Calculated properties

Task: estimate the r2SCAN result for MnPt2Cu (space group I4/mmm).
Answer: V/N 14.1 Å^3/atom

Q: What does r²SCAN+rVV10 give for Cs₃B₃Se₁₀ (space group P1̄, No. 2)?
A: The energy separation ΔE to the next valence band is 0.08 eV.

Q: What does r2SCAN give for ScNiPdSi3 (space group I4/mmm)?
A: The abs. cross section per particle volume (small sphere in water, 400–700 nm) is 14 μm²/μm³ and the abs. cross section per particle volume (small sphere in water, 700–1350 nm) is 6.0 μm²/μm³.

Task: estimate the r²SCAN+rVV10 result for TcBr₃Cl (space group Cc, No. 9).
Answer: maximum sphere-projected spin moment 1.86 μB and stabilization energy of the best altermagnetic state over the best competing magnetic state -13 meV per magnetic atom

Q: What does r2SCAN give for YCu₂AlGe (space group I4mm, No. 107)?
A: The wavelength of the dip in reflectivity is 490 nm and the minimum reflectance of the dip is 41 %.

Task: estimate the r2SCAN result for Pt₅Ag₂ZnB₂ (space group P4/mbm, No. 127).
Answer: spectral extent of optical hyperbolicity 0.00 eV and mean interband ε″ (800–2500 nm) 41

Q: What does r2SCAN give for La₄PdSn₃ (space group Pmm2, No. 25)?
A: The mean atoms-in-molecules (AIM) basin volume for La is 26.2 Å3, the mean atoms-in-molecules (AIM) basin volume for Pd is 31.7 Å3 and the mean atoms-in-molecules (AIM) basin volume for Sn is 36.9 Å3.

Q: What does r2SCAN give for Co₂PdS₄ (space group Fd3̄m, No. 227)?
A: The G is 28.9 GPa, the elastic modulus is 80.7 GPa, the Poisson's coefficient ν is 0.40, the theoretical density is 5.40 g/cm³, the inverse volume compressibility is 129 GPa and the universal anisotropy is 1.3.

Task: estimate the r2SCAN result for LiPuO₄ (space group P2₁/c, No. 14).
Answer: electron DOS effective mass 6.2 m_0, effective density of states in the conduction band at 300 K 3.8e+20 cm⁻³, energy separation to the next conduction band of the same spin 0.08 eV, hole eff. mass 5.5 m_0, valence band DOS mass 9.5 m_0 and 300 K effective density of valence-band states NV 7.3e+20 cm⁻³

Q: What does r2SCAN give for CaNbRu (space group P4/nmm, No. 129)?
A: The bare plasma frequency ωpl is 3.13 eV, the rms electron group velocity at EF is 3.31 ×10⁵ m/s, the product of resistivity and mean free path is 18.2 ×10⁻¹⁶ Ω m², the ħω_p,min is 1.84 eV, the ωp,max is 3.61 eV and the figure of merit ρλ along the optimal transport axis is 14.0 ×10⁻¹⁶ Ω m².

Task: estimate the r2SCAN result for ZrSi2 (space group Cmcm).
Answer: L* 78, CIE a* -1, colour coordinate b* 1 and C* (CIELAB color) 2

Task: estimate the HSE06 result for Hg₂Mn₃O₈ (space group C2/m, No. 12).
Answer: computed E_gap 2.69 eV